Calculated properties

Calculations on Hf2S2TeSe (Cm) (1 + 1 superlattice) with r²SCAN+rVV10 yield a density of states within about 0.4 eV of the Fermi level of 0.090 states/eV per atom.
Calculations on Co2NiPdSi3Ge (Pm) (1/1 SL) with DFT-r2SCAN yield a density of states within about 0.4 eV of the Fermi level of 0.354 states/eV per atom.
With DFT-PBEsol, we obtain for PdFePtNi (Pmmm) a density of states within about 0.4 eV of the Fermi level of 0.923 states/eV per atom, a spin polarisation near the Fermi level of -53.52 % and a largest spin moment on one atom of 3.237 μB.
Calculations on Ga2Al2SiCO2 (P3m1) (2/2 SL) with PW91 yield a density of states within about 0.4 eV of the Fermi level of 0.238 states/eV per atom.
Calculations on HfZrBr3Cl3 (P-62m) (2/2 SL) with rev-vdW-DF2 (remark: doubtful) yield a density of states within about 0.4 eV of the Fermi level of 0.283 states/eV per atom.
Calculations on TiTaW (Imma) with DFT-PBE (remark: doubtful) yield a density of states within about 0.4 eV of the Fermi level of 0.786 states/eV per atom.
With DFT-PBE, we obtain for TiCrN2 (P4/mmm) (3/3 SL) (remark: not the ground state) a density of states within about 0.4 eV of the Fermi level of 0.576 states/eV per atom, a spin polarisation near the Fermi level of 33.01 % and a largest spin moment on one atom of 2.440 μB.
With AM05, we obtain for PtNiGeSi (Pm) a density of states within about 0.4 eV of the Fermi level of 0.278 states/eV per atom.
Calculations on LaYNi2C4 (Pmm2) (2/2 SL) with DFT-PBE yield a density of states within about 0.4 eV of the Fermi level of 0.382 states/eV per atom.
With revTPSS, we obtain for Ti2Cr2CN3 (Cmmm) (1/1 SL) a density of states within about 0.4 eV of the Fermi level of 0.506 states/eV per atom, a spin polarisation near the Fermi level of 23.82 % and a largest spin moment on one atom of 1.843 μB.
Calculations on ZnCNi3 (Pm-3m) with DFT-r2SCAN (remark: doubtful) yield a density of states within about 0.4 eV of the Fermi level of 0.620 states/eV per atom.
Calculations on In2GaSb3 (P3m1) with revPBE yield a density of states within about 0.4 eV of the Fermi level of 0.045 states/eV per atom.
With DFT (LDA), we obtain for FeCoNi2B4 (Pmm2) (2/2 SL) a density of states within about 0.4 eV of the Fermi level of 0.500 states/eV per atom, a spin polarisation near the Fermi level of -5.55 % and a largest spin moment on one atom of 0.625 μB.
Calculations on NbMoSe4 (P-6m2) with DFT (LDA) yield a density of states within about 0.4 eV of the Fermi level of 0.394 states/eV per atom.
Calculations on NiAuMgZn (P4/mmm) (1/1 SL) with DFT (LDA) yield a density of states within about 0.4 eV of the Fermi level of 0.436 states/eV per atom.
With LDA (VWN), we obtain for Sc (Fm-3m) a density of states within about 0.4 eV of the Fermi level of 1.923 states/eV per atom.
With DFT-PBE, we obtain for TiMoSiGe (P-6m2) (2 + 2 superlattice) a density of states within about 0.4 eV of the Fermi level of 0.619 states/eV per atom.
Calculations on AgPt (P4/mmm) (1/1 SL) with DFT-PBEsol (remark: doubtful) yield a density of states within about 0.4 eV of the Fermi level of 0.693 states/eV per atom.
With LDA (VWN), we obtain for MoReS2Se2 (Cm) a density of states within about 0.4 eV of the Fermi level of 0.396 states/eV per atom.
With DFT-PBE, we obtain for NbMoSSeTe2 (P3m1) (2 + 2 superlattice) a density of states within about 0.4 eV of the Fermi level of 0.447 states/eV per atom and a largest spin moment on one atom of 0.000 μB.
With optB88-vdW, we obtain for Ni7Si4 (P-6m2) a density of states within about 0.4 eV of the Fermi level of 0.496 states/eV per atom.
With DFT-r2SCAN, we obtain for Mo (Im-3m) a density of states within about 0.4 eV of the Fermi level of 0.578 states/eV per atom.
Calculations on Ti4Ta2AlCrC4 (P-3m1) (2/2 SL) with DFT-PBEsol yield a density of states within about 0.4 eV of the Fermi level of 0.447 states/eV per atom, a spin polarisation near the Fermi level of 2.82 % and a largest spin moment on one atom of 2.296 μB.
With DFT-PBE, we obtain for TaNbC2 (Pmma) a density of states within about 0.4 eV of the Fermi level of 0.422 states/eV per atom.